formula & case & method & remark & As 3d CLS vs. the mean BE in the defect-free In$_{0.5}$Ga$_{0.5}$As interior [eV] & As 3d binding energy shift due to initial-state effects, relative to the line averaged over the In$_{0.5}$Ga$_{0.5}$As interior before the defect is introduced [eV] & screening contribution to the As 3d core-level shift, referenced to the average inside the In$_{0.5}$Ga$_{0.5}$As without the defect [eV] \\
\hline
Al$_2$O$_3$ on In$_{0.5}$Ga$_{0.5}$As(001) with As termination & As atom (bonded to 1 As at 2.49 Å, 1 Ga at 2.53 Å and 2 In at 2.67 Å; 2.4 Å from the defect's centre; 6.9 Å into the In0.5Ga0.5As from the interface) at a Ga vacancy (charge +1; 8.4 Å into the In0.5Ga0.5As from the interface) in a stack & PBEsol ΔSCF on HSE06 geometries & atoms' shifts narrowly missed their lab check; one small model of the interface; the alloy is an ordered stand-in; atoms move off their sites & 0.45 & 0.54 & -0.09 \\